{"formula": "bare Mo(110)", "case": "surface Mo atom (bonded to 2 H and 10 Mo, and to Si of the adsorbate; 0.1 Å above the adsorbate-free surface's top heavy atom) beside reacted trisilylamine (split into H7NSi3 (on Mo) and 2 × H (on Mo)), coverage 0.89 per nm²", "xc": "r2SCAN ΔSCF on r2SCAN+rVV10 geometries", "remark": "its lab check passed, but had no case like this; other products may be lower", "Mo 3d5/2 core-level binding energy relative to EF (calibrated against one experimental peak) [eV]": 227.78, "molybdenum 3d5/2 core-electron binding energy shift (ΔCEBE) from the same level in the substrate [eV]": -0.11, "initial-state component of the Mo 3d5/2 binding energy shift with respect to the substrate line [eV]": -0.07, "Mo 3d5/2 final-state shift vs. the substrate line [eV]": -0.04}